First-principles data

We ran DFT-r2SCAN on an O atom (bonded to 2 In, 1 Ga and 1 Zn; 1.67 Å from the defect) at interstitial H (charge +1; as a hydroxyl; nearest metals Ga at 2.5 Å, Ga at 2.6 Å, Ga at 2.7 Å, In at 2.8 Å and Zn at 2.8 Å) in InGaZnO4 (amorphous, quench rate = 270 K/ps) (remark: such values missed their lab check; a learned potential made the glass) and found that its ¹⁷O C_Q is -4.04 MHz and its asymmetry parameter η of the electric field gradient tensor is 0.28.